Crystal  Case  Theory  Remark  Result
bare Ir(111)  Cl atom (in Cl2Si; bonded to Si, and to Ir of the surface) of reacted Si2Cl6 (split into Cl2Si (on Ir), Cl3Si (on Ir) and Cl (on Ir)), coverage 0.98 per nm²  RPBE ΔSCF on r2SCAN+rVV10 geometries  its lab check passed, but had no case like this; other products may be lower  BE(Cl 2p3/2) relative to the Fermi edge with single-line experimental calibration 198.78 eV
Ru(0001)-(2×2) with 0.25 ML of O in hcp sites  Cl atom (bonded to 3 Ru of the surface) of reacted SnCl4 (split into Cl3Sn (on O and Ru) and Cl (on Ru)), surface coverage 0.99 nm⁻²  RPBE ΔSCF on r2SCAN+rVV10 geometries  its lab check passed, but had no case like this; other products may be lower  BE(Cl 2p3/2) relative to the Fermi edge with single-line experimental calibration 198.54 eV
fully H-covered Si(110) (one terminal H per top Si)  Cl atom (in Cl2HMoO2; bonded to Mo; one of 2 alike) of reacted MoO2Cl2 (turned into Cl2HMoO2 (with H from the slab, on Si)), surface coverage 0.80 nm⁻²  HSE06 ΔSCF on r2SCAN+rVV10 geometries  its lab check passed, but had no case like this; other products may be lower; less sure, as electrons probably drifted into a level that the hole pulls down; a charge-transfer final state, so the main line may lie higher  Cl 2p3/2 XPS peak position on a binding-energy scale zeroed at the adsorbate-free surface's vacuum level and calibrated with one measured line 203.37 eV
amorphous Al2O3 surface with F at an areal density of 7.2 atoms/nm²  Cl atom (bonded to Al of the surface) of reacted BCl3 (split into BCl2 (on O) and Cl (on Al)), surface coverage 0.90 nm⁻²  HSE06 ΔSCF on r2SCAN+rVV10 geometries  its lab check passed, but had no case like this; one small patch, and a learned potential made the glass; the surface is metastable, as it has a lower form; other products may be lower  Cl 2p3/2 XPS peak position on a binding-energy scale zeroed at the adsorbate-free surface's vacuum level and calibrated with one measured line 205.37 eV